Formula, Case, Method, Remark, Result
HF-mediated Si–N bond cleavage in the Si(OH)3-NHSiH3 cluster model of SiN_x in water, "2 extra explicit H2O, [etchant] = 1 M, associative pathway", PBE0-D3(BJ)/SMD//B3LYP-D4, this method missed its lab check; ωB97M-V's Si-N barriers are far below those from measured etch rates, ΔG‡ at 25 °C (maximum rise in G from the reactants or any prior minimum) 56.6 kJ mol⁻¹; log10 of the reaction rate per bond in 1/s from the Eyring equation at 25 °C with 1 M etchant 2.9
Ge–Si bond cleavage in Ge(SiH3)(OH)2-SiH3 (a cluster model of SiGe) by HF in aqueous solution, "microsolvated by 4 additional H2O, c(etchant) = 1 mol/L, direct path without an adduct", ωB97M-V/SMD//B3LYP-D4, this method missed its lab check; ωB97M-V's barriers for Ge and SiGe are far above those from measured etch rates, ΔG‡ at 25 °C (maximum rise in G from the reactants or any prior minimum) 147.1 kJ mol⁻¹; log10 of the reaction rate per bond in 1/s from the Eyring equation at 25 °C with 1 M etchant -13.0; log_10 of the per-bond second-order Eyring rate constant (M⁻¹ s⁻¹) at 25 °C in the dilute limit -13.0
wet-etch step in which aqueous HF2⁻ breaks the Si-O bond of the SiO2 cluster model SiF3-OSiH3, "2 additional explicit water molecules, 1 M etchant, associative pathway, not the lowest path found", ωB97M-V/C-PCM//B3LYP-D4, "this method missed its lab check; rough, as a constrained structure stands in for a saddle", ΔG‡ at 25 °C (maximum rise in G from the reactants or any prior minimum) 31.4 kJ mol⁻¹
aqueous cleavage of the Si-H bond of SiH2(NH2)-H (a cluster model of hydrogen-rich nitride or polysilazane) by F⁻, "3 extra explicit H2O, [etchant] = 1 M, associative pathway", ωB97M-V/C-PCM//B3LYP-D4, this method missed its lab check, ΔG‡ at 25 °C (maximum rise in G from the reactants or any prior minimum) 62.6 kJ mol⁻¹; log10 of the reaction rate per bond in 1/s from the Eyring equation at 25 °C with 1 M etchant 1.8
the aqueous cleavage of the Zr-O bond of Zr(OH)F2-OZr(OH)3 (a cluster model of ZrO2) by H3PO4, "3 further explicit waters, etchant at 1 mol/L, an alternative to the lowest path found, a path on which the metal first binds the new group", LC-ωPBE-D3(BJ)/SMD//B3LYP-D4, "this method missed its lab check; the metal has fewer neighbors than in many solids, so may react far more easily than its film; the metal may hold too few waters; ωB97M-V's barriers on metals are below measured ones; forms with a further bridge, which can be much lower, were left out", ΔG‡ at 25 °C (maximum rise in G from the reactants or any prior minimum) 56.7 kJ mol⁻¹
the aqueous cleavage of the In-As bond of In(OH)2(H2O)-AsH2 (a cluster model of InAs) by OH⁻, "1 further explicit water, etchant at 1 mol/L, an alternative to the lowest path found, hydrolysis", DLPNO-CCSD(T)/CBS//B3LYP-D4 plus ωB97M-V/SMD solvation, "this method missed its lab check; the metal has fewer neighbors than in many solids, so may react far more easily than its film; the metal may hold too few waters; with so few waters the barrier may be far off; ωB97M-V's barriers on metals are below measured ones", ΔG‡ at 25 °C (maximum rise in G from the reactants or any prior minimum) 112.7 kJ mol⁻¹
wet-chemical step in which aqueous HF2⁻ breaks the Si-Br bond on post-halogen-etch silicon (modeled as the cluster Si(SiH3)3-Br), "4 extra explicit H2O, [etchant] = 1 M, associative pathway", PBE0-D3(BJ)/SMD//B3LYP-D4, "this method missed its lab check; rough, as its top isn't a saddle", ΔG‡ at 25 °C (maximum rise in G from the reactants or any prior minimum) 26.1 kJ mol⁻¹; log10 of the reaction rate per bond in 1/s from the Eyring equation at 25 °C with 1 M etchant 8.2
the aqueous cleavage of the Si-C bond of Si(OH)2-CH2 in the ring Si(OH)2CH2(SiH2CH2) (a cluster model of SiC or SiCO) by F⁻, "3 further explicit waters, etchant at 1 mol/L, associative path", PBE0-D3(BJ)/SMD//B3LYP-D4, this method missed its lab check, ΔG‡ at 25 °C (maximum rise in G from the reactants or any prior minimum) 73.6 kJ mol⁻¹; log10 of the reaction rate per bond in 1/s from the Eyring equation at 25 °C with 1 M etchant -0.1
reaction of HF and H3O⁺ with GeH(GeH3)2-GeH3 in water breaking the Ge-Ge bond (cluster model of Ge), "microsolvated by 3 additional waters, 1 M etchant with its components preassociated, direct no-adduct channel other than the lowest identified", ωB97M-V/C-PCM//B3LYP-D4, this method missed its lab check; a structure keeps a stray imaginary mode; ωB97M-V's barriers for Ge and SiGe are far above those from measured etch rates, ΔG‡ at 25 °C (maximum rise in G from the reactants or any prior minimum) 202.8 kJ mol⁻¹
aqueous oxidation of the Si-C bond of Si(OSiH3)(OH)2-CH3 (a cluster model of a low-k organosilicate) by HO2⁻, "3 more waters included explicitly, 1 mol dm⁻³ etchant, oxidation proceeds stepwise", PBE0-D3(BJ)/SMD//B3LYP-D4, this method missed its lab check, ΔG‡ at 25 °C (maximum rise in G from the reactants or any prior minimum) 117.5 kJ mol⁻¹; log10 of the reaction rate per bond in 1/s from the Eyring equation at 25 °C with 1 M etchant -7.8
Ge–O bond cleavage in the germanium silicate cluster model GeF3–OSi(OH)3 by aqueous H2O2 with the reagent's O–O bond left intact, "3 additional explicit water molecules, 1 M etchant, associative pathway, not the lowest path found", ωB97M-V/C-PCM//B3LYP-D4, "this method missed its lab check; rough, as a constrained structure stands in for a saddle", ΔG‡ at 25 °C (maximum rise in G from the reactants or any prior minimum) 49.1 kJ mol⁻¹
splitting of the Si–N linkage of Si(NH2)(OH)2-N(SiH3)2 (a molecular model of silicon nitride) by a pair of HF molecules in aqueous media, "3 extra explicit H2O, [preassociated etchant] = 1 M, associative alternative to the lowest-energy path found", PBE0-D3(BJ)/SMD//B3LYP-D4, this method missed its lab check; ωB97M-V's Si-N barriers are far below those from measured etch rates, ΔG‡ at 25 °C (maximum rise in G from the reactants or any prior minimum) 31.0 kJ mol⁻¹
Si–Cl bond cleavage by F⁻ in Si(SiH3)3–Cl (a cluster model of halogen-etched silicon) in aqueous solution, "3 extra explicit H2O, [etchant] = 1 M, associative pathway", LC-ωPBE-D3(BJ)/SMD//B3LYP-D4, "this method missed its lab check; rough, as its top isn't a saddle", ΔG‡ at 25 °C (maximum rise in G from the reactants or any prior minimum) 34.6 kJ mol⁻¹; log10 of the reaction rate per bond in 1/s from the Eyring equation at 25 °C with 1 M etchant 6.7
W–O bond cleavage in WO2(OH)-OWO2OH (a cluster model of WO3) by HF in aqueous solution, "no extra explicit H2O, [etchant] = 1 M, pathway where the new group coordinates to the metal first", LC-ωPBE-D3(BJ)/SMD//B3LYP-D4, "this method missed its lab check; the metal has fewer neighbors than in many solids, so may react far more easily than its film; the metal may hold too few waters; ωB97M-V's barriers on metals are below measured ones; forms with a further bridge, which can be much lower, were left out", ΔG‡ at 25 °C (maximum rise in G from the reactants or any prior minimum) 46.5 kJ mol⁻¹; log10 of the reaction rate per bond in 1/s from the Eyring equation at 25 °C with 1 M etchant 4.6
aqueous-phase reaction of HF and H3O⁺ with the Si cluster model SiH(OH)2-SiH3 that breaks the Si–Si bond, "associative mechanism, 3 additional explicit waters, preformed etchant complex at 1 mol/L", r2SCAN-D4/SMD//B3LYP-D4, this method missed its lab check, ΔG‡ at 25 °C (maximum rise in G from the reactants or any prior minimum) 99.8 kJ mol⁻¹; log10 of the per-bond transition state theory rate in s⁻¹ at 25 °C with 1 M preformed etchant complex -4.7
wet-etch step in which aqueous OH⁻ breaks the Hf-O bond of the HfO2 cluster model Hf(OH)3-OHf(OH)3, "extra explicit H2O: 4, etchant: 1 mol/L, reaction type: hydrolysis", PBE0-D3(BJ)/SMD//B3LYP-D4, "this method missed its lab check; the metal has fewer neighbors than in many solids, so may react far more easily than its film; the metal may hold too few waters; ωB97M-V's barriers on metals are below measured ones; forms with a further bridge, which can be much lower, were left out", ΔG‡ at 25 °C (maximum rise in G from the reactants or any prior minimum) 57.8 kJ mol⁻¹; log10 of the reaction rate per bond in 1/s from the Eyring equation at 25 °C with 1 M etchant 2.7
reaction of the silicon oxynitride model cluster Si(NH2)(OH)2-OSiH3 with H3PO4 in water to break the Si–O bond, "3 additional explicit water molecules, 1 M etchant, associative pathway, not the lowest path found", r2SCAN-D4/SMD//B3LYP-D4, "this method missed its lab check; rough, as a constrained structure stands in for a saddle", ΔG‡ at 25 °C (maximum rise in G from the reactants or any prior minimum) 59.6 kJ mol⁻¹
water-induced Si–Ge bond scission in aqueous SiH2(GeH3)-GeH3 (a molecular model of SiGe), "without additional explicit water molecules, etchant 1 mol L⁻¹, direct path (no adduct)", DLPNO-CCSD(T)/CBS//B3LYP-D4 plus ωB97M-V/SMD solvation, this method missed its lab check; ωB97M-V's barriers for Ge and SiGe are far above those from measured etch rates, ΔG‡ at 25 °C (maximum rise in G from the reactants or any prior minimum) 171.9 kJ mol⁻¹; log10 of the Eyring rate constant per bond (s⁻¹) in pure water at 25 °C -17.3
Si–N bond cleavage in the silicon nitride cluster model Si(NHSiH3)2(NH2)-NH2 by HF with HCl in aqueous solution, "associative mechanism, 3 additional explicit waters, preformed etchant complex at 1 mol/L", r2SCAN-D4/SMD//B3LYP-D4, this method missed its lab check; ωB97M-V's Si-N barriers are far below those from measured etch rates, ΔG‡ at 25 °C (maximum rise in G from the reactants or any prior minimum) 57.7 kJ mol⁻¹; log10 of the per-bond transition state theory rate in s⁻¹ at 25 °C with 1 M preformed etchant complex 2.7
Al–As bond cleavage in AlCl2(H2O)-AsH2 (a cluster model of AlAs) by HCl in aqueous solution, "microsolvated by 3 additional waters, 1 M etchant with its components preassociated, direct no-adduct channel other than the lowest identified", ωB97M-V/SMD//B3LYP-D4, "this method missed its lab check; the metal has fewer neighbors than in many solids, so may react far more easily than its film; the metal may hold too few waters; ωB97M-V's barriers on metals are below measured ones", ΔG‡ at 25 °C (maximum rise in G from the reactants or any prior minimum) 54.8 kJ mol⁻¹
aqueous cleavage of the Si-O bond of Si(OH)3-OC(O)CH3 (a cluster model of deposited SiO2) by F⁻, "3 extra explicit H2O, [etchant] = 1 M, associative pathway", r2SCAN-D4/SMD//B3LYP-D4, this method missed its lab check, ΔG‡ at 25 °C (maximum rise in G from the reactants or any prior minimum) 25.7 kJ mol⁻¹; log10 of the reaction rate per bond in 1/s from the Eyring equation at 25 °C with 1 M etchant 8.3
aqueous cleavage of the Si-O bond of Si(OCH3)2(CH=CH2)-OCH3 by acid hydrolysis with H3O⁺, "3 additional explicit water molecules, 1 M etchant, associative pathway, not the lowest path found", ωB97M-V/SMD//B3LYP-D4, "this method missed its lab check; probably too high, as the hydronium must stay beside the bond", ΔG‡ at 25 °C (maximum rise in G from the reactants or any prior minimum) 77.2 kJ mol⁻¹
"Al(OH)2(H2O)–SbH2 + H3O⁺(aq) (Al–Sb acid hydrolysis, AlSb cluster model)", "extra explicit H2O: 3, etchant: 1 mol/L, reaction type: hydrolysis", LC-ωPBE-D3(BJ)/SMD//B3LYP-D4, "this method missed its lab check; the metal has fewer neighbors than in many solids, so may react far more easily than its film; the metal may hold too few waters; ωB97M-V's barriers on metals are below measured ones", ΔG‡ at 25 °C (maximum rise in G from the reactants or any prior minimum) 36.5 kJ mol⁻¹; log10 of the reaction rate per bond in 1/s from the Eyring equation at 25 °C with 1 M etchant 6.4
Si–Si bond cleavage by water in the Si cluster model Si(OH)3-SiF3 in the aqueous phase, "microsolvated by 3 additional waters, in pure water, associative channel, not the lowest located", PBE0-D3(BJ)/SMD//B3LYP-D4, this method missed its lab check, ΔG‡ at 25 °C (maximum rise in G from the reactants or any prior minimum) 59.7 kJ mol⁻¹